DFT results

When silicon-doped GaAlAs2 (P-4m2) containing 3.4×10²⁰ cm⁻³ of substitutional Si_Ga (3.12% of that sublattice) (ordered alloy supercell, periodic charge-neutral doping, pristine r2SCAN lattice constants, SOC not included) is calculated with LAK on r2SCAN geometries (remark: the same calculation in HSE06 missed its lab check), the rise of the absorption edge (undoped host with as many electrons in rigid bands) is 0.184 eV, the optical effective mass (undoped host with as many electrons in rigid bands) is 0.311 m_e and the unscreened plasma energy (undoped host with as many electrons in rigid bands) is 1.23 eV. We ran PBEsol ΔSCF on r2SCAN+rVV10 geometries on a C atom (in C5H13O2Si; bonded to 3 H and O; one of 2 alike) of the adsorbed product of the step O-H* + Si(nPr)(OMe)3 → O-Si(nPr)(OMe)2* + MeOH on amorphous SiO2 with 4.1 OH per nm² (coverage 0.69 per nm²) (remark: not checked against measurements; one small patch, and a learned potential made the glass; the surface is metastable, as it has a lower form; the product may have lower forms) and found that its core-level C 1s binding-energy shift (relative to C bonded to 3 H and O in gaseous Si(nPr)(OMe)3, a mean over 3 such atoms) is 0.32 eV. When the reaction CH3Br* → CH3* + Br* on Al-terminated D023-ZrAl3(110) is calculated with optB88-vdW//rev-vdW-DF2 (remark: the same calculation in rev-vdW-DF2 missed its lab check), the activation barrier from the adsorbed reactant is 0.23 eV and the energy of the transition state relative to the gas-phase reactant is -0.23 eV. We ran r2SCAN on HSE06 geometries on Sc_{Hf}–V_{O} in baddeleyite-type hafnium oxide (charge 0, spin 1/2, on the O site with 3 Hf at a mean 2.08 Å, about C1 symmetry, nucleus: Sc with 6 O at 2.05 to 2.23 Å, part of the defect, 4.1 Å from the atom with the most spin) (remark: transition-metal guests' couplings missed their lab check) and found that its isotropic ⁴⁵Sc hyperfine coupling a is 59.6 MHz and its axial ⁴⁵Sc hyperfine coupling b (A∥ = a + 2b) is 9.03 MHz. When N on O's site next to interstitial H in bixbyite In2O3 (Ia-3) (net spin 1 μB at charge +1 and 0 μB at charge 0, in a metastable form at charge +1) is calculated with HSE06 (remark: one charge is never the lowest (negative U); such values missed their lab check), the relaxation energy (charge +1, from the geometry of charge 0) is 0.74 eV, the Huang Rhys factor (charge +1, from the geometry of charge 0) is 21, the effective phonon energy (charge +1, along the +1/0 configuration coordinate) is 29 meV, the relaxation energy (charge 0, from the geometry of charge +1) is 0.96 eV, the Huang Rhys factor (charge 0, from the geometry of charge +1) is 25 and the effective phonon energy (charge 0, along the +1/0 configuration coordinate) is 34 meV. We ran PBEsol on disorder due to antisite defects in titanium trialuminide (Al3Ti) (I4/mmm, tetragonal) (D0₂₂, long-range order parameter S = 0.89 (S = 1 fully ordered, S = 0 random), ferromagnetic starting moments) (remark: relaxed without spin) and found that its typical distance from Ti to the nearest Ti is 3.81 Å, its typical distance from Ti to the nearest Al is 2.70 Å and its typical distance from Al to the nearest Al is 2.71 Å. When one H2O molecule in MgSiO3 with an amorphous structure (at one cell's bottleneck, in a ring of 2 Mg, 5 Si and 7 O atoms, centred 1.65 Å from the nearest atom of the undisturbed glass, closest contact H to O 1.65 Å) is calculated with PBE0-D3(BJ) on r2SCAN+rVV10 geometries (remark: not checked against measurements; a learned potential made the glass; for the intact gas, which may also react with the glass; a lower path may be missing), the barrier to permeation (highest point of the easiest path through the glass, relative to the free gas) is 0.62 eV and the barrier to diffusion (highest point of the easiest path through the glass, relative to the lowest site) is 1.99 eV. We ran r2SCAN-D4//ωB97X-D3(BJ) on the gas-phase dissociative ionization e⁻ + CoCp(SMe2) → CoCp + Me2S⁺ + 2 e⁻ (remark: not checked against measurements) and found that its thermochemical threshold energy at 0 K is 10.10 eV.